- MnS2, Fe substituting for Mn in a sheet, 25% Fe: r²SCAN work function φ 5.94 eV
- HfPd9Bi2 (P4/mmm), neutral Bi-on-Pd antisite defect (site 1 of 4), 24-atom cell, from the pure elements: BLYP (remark: doubtful: it includes the strain energy of another functional's geometry) formation energy E_f 4.43 eV
- WRuCu2Al6 (C2), Ni-for-Cu substitution (14-fold site), 1 in 6: GGA-PBEsol substitution energy E_sub -0.77 eV
- Cu3Sn (I4/mmm), Ni substituting for Cu (site 2 of 2), 1 in 24: r2SCAN+rVV10 substitution energy E_sub -0.47 eV
- Ta5W(110) slab (P4/mmm), 9.2 Å film: r²SCAN surface energy σ 2.67 J m⁻²
- ordered InSe0.5S0.5 (P63mc), neutral Se monovacancy (site 1 of 2), 48-atom cell, from the pure elements: r²SCAN (remark: doubtful: it includes the strain energy of another functional's geometry) formation energy E_f 2.33 eV
- Fe5PtPdNi3 (P4mm), (110) surface, 7.3 Å film: HSE (remark: doubtful: it includes the strain energy of another functional's geometry) surface energy σ 1.93 J m⁻²
- LaFeSi2 (Cmcm): r²SCAN lattice parameter along the a axis 4.164 Å, lattice constant b 17.16 Å, c lattice constant 4.038 Å